{"formula": "triclinic Hf2Ti2N3", "sg": "P-1", "case": "neutral Hf on the Ti site, simulation box of 35 atoms", "xc": "r²SCAN+SOC", "average DOS within approximately ±0.4 eV of the Fermi level [states/eV per atom]": 0.402}
{"formula": "monoclinic TaW3S5Se3", "sg": "Pm", "case": "neutral missing S atom (site 2 of 5), simulation box of 24 atoms", "xc": "SOGGA", "average DOS within approximately ±0.4 eV of the Fermi level [states/eV per atom]": 0.298}
{"formula": "rhombohedral BaRhPt2Ga4", "sg": "R-3m", "xc": "AM05", "average DOS within approximately ±0.4 eV of the Fermi level [states/eV per atom]": 0.423}
{"formula": "rhombohedral BaSr2Cu", "sg": "R3m", "case": "substitutional Hf impurity at the Sr site (site 1 of 2), site fraction 1/14", "xc": "HSEsol", "average DOS within approximately ±0.4 eV of the Fermi level [states/eV per atom]": 0.894}
{"formula": "cubic Ta3Sn", "sg": "Pm-3n", "xc": "GGA-PBEsol", "average DOS within approximately ±0.4 eV of the Fermi level [states/eV per atom]": 0.986}
{"formula": "rhombohedral In3Ga2PSb4", "sg": "R3m", "xc": "r²SCAN", "average DOS within approximately ±0.4 eV of the Fermi level [states/eV per atom]": 0.078}
{"formula": "orthorhombic Ga5NAs4", "sg": "Imm2", "case": "neutral missing Ga atom (next to 2 N), simulation box of 30 atoms", "xc": "HSE", "average DOS within approximately ±0.4 eV of the Fermi level [states/eV per atom]": 0.196}
{"formula": "rock-salt HfC", "sg": "Fm-3m", "case": "Pd substituting for Hf, 12.5% Pd", "xc": "HSEsol", "average DOS within approximately ±0.4 eV of the Fermi level [states/eV per atom]": 0.082}
{"formula": "Pd", "sg": "Fm-3m", "xc": "r²SCAN+SOC", "average DOS within approximately ±0.4 eV of the Fermi level [states/eV per atom]": 1.741}
{"formula": "cubic Ca2AuAg", "sg": "Fm-3m", "xc": "vdW-DF-cx", "average DOS within approximately ±0.4 eV of the Fermi level [states/eV per atom]": 0.629}
{"formula": "La6As3TeSe2", "sg": "P-1", "case": "S substituting for Se, 1 in 6", "xc": "DFT-LDA", "average DOS within approximately ±0.4 eV of the Fermi level [states/eV per atom]": 0.369}
{"formula": "tetragonal CaSc2In9", "sg": "P4/mmm", "case": "neutral H interstitial defect, simulation box of 24 atoms", "xc": "HSE", "average DOS within approximately ±0.4 eV of the Fermi level [states/eV per atom]": 0.380}
{"formula": "Ti4Co3Pd", "sg": "C2/m", "xc": "r²SCAN", "average DOS within approximately ±0.4 eV of the Fermi level [states/eV per atom]": 0.849, "spin polarization near the Fermi level [%]": 13.05, "largest atomic spin magnetic moment [μB]": 1.529}
{"formula": "rhombohedral ZrV3C4", "sg": "R-3m", "case": "substitutional N impurity at the C site (next to 6 V), site fraction 1/16", "xc": "HSE", "average DOS within approximately ±0.4 eV of the Fermi level [states/eV per atom]": 0.285}
{"formula": "D022 NbAl3", "sg": "I4/mmm", "case": "substitutional Bi impurity at the Al site (site 1 of 2), site fraction 1/27", "xc": "r²SCAN+SOC", "average DOS within approximately ±0.4 eV of the Fermi level [states/eV per atom]": 0.217}
{"formula": "tetragonal Nb5Ga2Sb", "sg": "I4/mcm", "case": "neutral missing Nb atom (11-fold site), simulation box of 32 atoms", "xc": "SOGGA", "average DOS within approximately ±0.4 eV of the Fermi level [states/eV per atom]": 0.532}